ordered Al1.5Ga0.5O3 (space group Pc, monoclinic), +2% [010] uniaxial strain, lateral dimensions fixed by DFT (PBEsol) (remark: without LO-TO splitting) => highest zone-center phonon frequency 735 cm⁻¹